r2SCAN+D3 run on Na3Bi3O8 (P2/m, monoclinic) finished: formation energy = -1.28 eV per atom
r2SCANh run on Mg2SiS4 (I-42m, tetragonal) finished: net magnetic moment = 0.00 μB per atom